B3LYP-D4/C-PCM with no outer waters predicts that aqueous [NbO(OH)2(H2O)3]⁺ (distorted octahedral, singlet) has a d(Nb–O_oxo) of 1.722 angstrom, a d(Nb–OH) of 1.919 angstrom, a shortest Nb–OH2 bond length of 2.240 angstrom and a length of the longest niobium–water bond of 2.356 angstrom. B3LYP-D4/C-PCM with no outer waters gives [NbO(OH)₄(H₂O)]⁻ dissolved in water (distorted octahedral coordination, spin singlet) a d(Nb–O_oxo) of 1.757 angstrom, a shortest Nb–OH bond length of 1.982 angstrom, a max. niobium–hydroxide bond length r(Nb–OH) of 2.035 angstrom and a r(Nb–O_water) of 2.583 angstrom.